Formula & Space group & Functional & Calculated band gap Eg [eV] & experiment \\
\hline
rhombohedral Al₂O₃ (alumina) & R3̄m & DFT-HSE06 & 4.19 & Al2O3 (phase not stated): band gap = 8.8 eV (direct) \\